Computed values

compound & symmetry & case & method & remark & result \\
\hline
a-Si3N4 with 4.3 NH2/nm² and 4.3 NH/nm² & - & bis(cyclopentadienyl)ruthenium adsorbed on a full inhibitor layer of acetic acid (bound by AcOH + NH2* → C2H3O2* + NH3; 4.3 per nm²), less one molecule per cell,, 1.16 nm² cell & transition-state theory on ωB97M-V//r2SCAN+rVV10 & not checked against measurements; one patch of a glass that a learned potential made; the slab has a lower form; with estimated vibrations & Arrhenius desorption activation energy of the intact molecule at 250 °C 0.87 eV; log10 of the rate constant for non-dissociative desorption in s⁻¹ at 150 °C 5.9; log10 of the rate constant for non-dissociative desorption in s⁻¹ at 250 °C 7.9; log10 of the rate constant for non-dissociative desorption in s⁻¹ at 350 °C 9.2 \\
alpha-quartz SiO2 & P3221 & As on Si's site next to B on Si's site, charge 0, atom: O with 1 As at 1.64 Å and 1 B at 1.71 Å, 1.6 Å from the defect & HSE06 ΔSCF on r2SCAN geometries & such values missed their lab check & O 1s BE shift vs. pristine crystal -0.24 eV \\
Mo & Im-3m & under a constant hydrostatic tension of 2 GPa, in shear on (112) along [-1-11], other stresses relaxed, stress and strain counted from the hydrostatic state & r2SCAN & - & relative volume change at 1.4% shear strain 0.0 %; relative volume change at 3.5% shear strain 0.1 %; relative volume change at 7% shear strain 0.2 %; relative volume change at 10.5% shear strain 0.4 %; relative volume change at 14% shear strain 0.8 %; relative volume change at 15.8% shear strain 0.9 % \\
InGaZnO4 & P2/m & Si on Ga's site next to a vacancy of In, Ga and Zn ordered in rows, charge -1, spin 1/2, on the In site with 6 O at a mean 2.19 Å, about C1 symmetry, nucleus: In with 6 O at 2.13 to 2.23 Å, 5.1 Å from the atom with the most spin & DD-PBE0 on HSE06 geometries & the sign means little, as η is near 1 & indium-115 quadrupole coupling constant eQV_zz/h -159 MHz \\
aqueous [Ru(C3H4N2)(H2O)5]³⁺ ion & - & octahedral, doublet, ligand bound by 1 ring N, protonated at ring N; ligand, in any protonation state: imidazole & ωB97M-V/SMD//B3LYP-D4 with no outer waters & - & Wiberg bond order between ruthenium and the coordinated ring nitrogen 0.57; smallest WBI between Ru and a coordinated water molecule 0.32; maximum Ru–OH₂ Wiberg bond index 0.40 \\
a-Al2O3 slab with 7.2 surface OH per nm² & - & reaction [C2H3O2]* + Mo(C6H6)2 → [C2H3O2]Mo(C6H6)* + C6H6 at a full inhibitor layer of acetic acid (bound by AcOH + OH* → C2H3O2* + H2O; 5.4 per nm²), 1.11 nm² cell, gas at 10 Pa & transition-state theory on r2SCAN+rVV10 & not checked against measurements; a structure isn't fully relaxed; from a constrained structure, not a true saddle; one patch of a glass that a learned potential made; the reference layer relaxed to a lower form; the slab has a lower form; with estimated vibrations & log10 of net reaction events per site per second at 150 °C, disregarding competing reactions -13.0; log10 of net reaction events per site per second at 250 °C, disregarding competing reactions -9.9; log10 of net reaction events per site per second at 350 °C, disregarding competing reactions -8.0 \\
Si DB with Si_2O backbonding near the Al2O3/Si(001) interface & - & 0.6 Å into the Si from interface 2, the lower (001) face of Si against Al2O3, total charge 0, reaction: Si• + H2O → Si-OH + H & HSE06 & one path at one site in one model; a route with other bond changes is lower; the released atom ends up bonded, not free; an end point may not be fully relaxed; not checked against measurements & TS energy referenced to the separated reactants, neutral dangling bond and gas-phase H2O 0.77 eV \\
transition state in the aqueous cleavage of the Sn-O bond of Sn(OH)3-OSn(OH)3 (a cluster model of SnO2) by acid hydrolysis with H3O⁺ & - & 3 further explicit waters, etchant at 1 mol/L, hydrolysis; at this point: Sn-O breaks & B3LYP-D4/C-PCM & - & length of the Sn–O bond to the leaving group 3.183 Å; imag. freq. (abs. value) 54 1/cm \\